Calculated properties

With PBEsol on rescaled r²SCAN geometries, we obtain for the substitutional-interstitial Ti-B pair (Ti on the Cu site) in cubic Cu (#225) (separated by 2.59 Å, 3 host atoms adjacent to both, 6 Cu around B, 108-site supercell) (remark: not checked against measurements; the lone B has another site of nearly the same energy) a binding energy of the complex (positive if association is favoured) of 0.242 eV.